Computed values

With DFT (PBEsol), we obtain for N_C in rock-salt TiC (Fm3̄m) (sublattice concentration 1/16) an energy of substitution of -2.42 eV.

Calculations on neutral V_Si in ordered Ge₀.₈₇₅Si₀.₁₂₅ (Amm2) (supercell size: 32 atoms) with DFT (PBE) yield a mean outward relaxation of the nearest neighbours around the defect of -0.241 Å and a largest atomic shift in the host crystal of 0.310 Å.

With r2SCAN meta-GGA, we obtain for neutral V_Cd in scandium cadmium indium oxide (ScCdInO₄) (R3m) (supercell size: 49 atoms) a total magnetic moment per cell of 2 Bohr magnetons and a highest spin moment of any atom of 0.496 Bohr magnetons.

Calculations on Ag₂Mg₄Ga₂Se₃S₅ (P1) with PET-MAD-S 1.6 (machine-learned potential) yield a K0 of 56 GPa.

Calculations on a two-dimensional crystal of Bi₂InSbTe₆ (Pm) (2 ML) with r2SCAN+D4 (remark: doubtful) yield an electron affinity of 5.09 eV.

With DFT-LDA, we obtain for Ba_Rb in rubidium zinc nickel chloride (Rb₂ZnNiCl₆) (P3̄) (sublattice concentration 1/6) (remark: doubtful) a calculated maximum bandgap in the neighbourhood of the Fermi energy of 1.696 eV.

With DFT (PBEsol), we obtain for Ti₃CN₂ (P2₁/m) a formation enthalpy of -1.64 eV/atom.

With DFT (PBE), we obtain for Bi substituting for Te in HgTeWO6 (P-421m) (1 in 4) a unit cell dimension a of 5.373 Å, a lattice parameter c of 9.503 Å, a ⟨d⟩ from the doped site to its 4 NNs of 2.321 Å and a relative change in volume per atom of 0.004 %.

With DFT (PBE), we obtain for Hf₃TiC₂N₂ (P4mm) a mean density of states in a window of roughly ±0.4 eV centred on EF of 0.239 states/eV per atom.

With DFT (PBEsol), we obtain for neutral Znᵢ in ordered Cd₀.₇₅Zn₀.₂₅S (P4̄2m) (biaxial ε∥ = -0.5% on (001), 32 atoms/cell) a largest atomic shift in the host crystal of 0.159 Å.

With r2SCAN+rVV10, we obtain for a sheet of TaS2 (R-3m) (3 layers) a mean density of states in a window of roughly ±0.2 eV centred on EF of 0.460 states/eV per atom.

Calculations on a (110)-oriented film of NiAl intermetallic (with a thickness of about 8 Å) with DFT-LDA yield a mean density of states in a window of roughly ±0.2 eV centred on EF of 0.499 states/eV per atom.